{"compound": "PbHgZn2Te4 (lead mercury zinc telluride)", "space_group": "P3m1, no. 156", "method": "PET-MAD-S 1.6 (machine-learned potential)", "ΔEf [eV/atom]": -0.4}
{"compound": "Cr3FeS4 (chromium iron sulfide)", "space_group": "I-42m, no. 121", "method": "PBEsol", "remark": "doubtful", "ΔEf [eV/atom]": -0.4}
{"compound": "Pb4SSe2Te", "space_group": "R3m", "system": "R3m order with 30% unlike pairs", "method": "HSE06", "ΔEf [eV/atom]": -0.6}
{"compound": "MnVSe3 (manganese vanadium selenide)", "space_group": "P2_1/m, no. 11", "method": "r2SCAN", "remark": "doubtful: it includes the strain energy of another functional's geometry", "ΔEf [eV/atom]": -0.8}